Simulation summary

HSE06 on r2SCAN geometries gives a Zn atom (bonded to 4 O; 4.00 Å from the defect) at interstitial H (charge -1; as a hydroxyl; nearest metals Zn at 2.5 Å, Zn at 2.5 Å, Zn at 3.2 Å, Ga at 3.6 Å and In at 3.6 Å) in a-InGaZnO₄ (low density, 4.75 g/cc) (remark: such values missed their lab check; a learned potential made the glass; metals trap two of the electrons, and in HSE06 such forms are almost never as stable as charge +1) a ⁶⁷Zn quadrupolar coupling constant C_Q of 25.9 MHz.